When the (001) ZnZr3O surface [#63] is calculated with r²SCAN, the surface formation energy is 1.93 J m⁻². When the (10-1) MgAg2GeO4 surface [#7] is calculated with r²SCAN (remark: may be polar), the surface formation energy is 0.94 J m⁻². We ran r²SCAN on the (11-20) Cd4HgTe5 surface [#160] and found that its surface formation energy is 0.25 J m⁻². When the (100) surface of FePO4 [Imma] is calculated with r2SCAN+U, the surface formation energy is 0.90 J m⁻². We ran r²SCAN on the (100) tetragonal WNiSr2O6 surface and found that its surface formation energy is 1.16 J m⁻². When the (010) surface of CuRuO4 [Cmmm] is calculated with r²SCAN, the surface formation energy is 0.70 J m⁻². When the (101) surface of BaCuO2 [P4/mmm] is calculated with r²SCAN, the surface formation energy is 0.75 J m⁻². We ran r²SCAN on the (311) sulvanite-type TaCu3Se4 surface (remark: may be polar) and found that its surface formation energy is 0.63 J m⁻². When the (013) Pt2Ni surface [#62] is calculated with r²SCAN, the surface formation energy is 1.72 J m⁻². We ran r²SCAN on the (131) Al2W3Si4 surface [#5] and found that its surface formation energy is 2.22 J m⁻². We ran r²SCAN on the (301) NiHf2 surface [#140] (spin-paired calculation) and found that its surface formation energy is 2.20 J m⁻². We ran r2SCAN+U on the (101) In2NiGeO6 surface [#14] and found that its surface formation energy is 1.42 J m⁻². When the (13-3) Zn2MgTe3 surface [#9] is calculated with r²SCAN, the surface formation energy is 0.33 J m⁻². When the (110) fluorite CaF2 surface is calculated with r2SCAN+rVV10, the surface formation energy is 0.78 J m⁻². Experimentally, CaF2 (fluorite, Fm-3m) has a surface energy of 0.45 J/m² (controlled cleavage). We ran r²SCAN on the (010) wurtzite-stannite CdCu2SiSe4 surface and found that its surface formation energy is 0.19 J m⁻². We ran r²SCAN on the (310) IrFe8 surface [#139] and found that its surface formation energy is 2.56 J m⁻².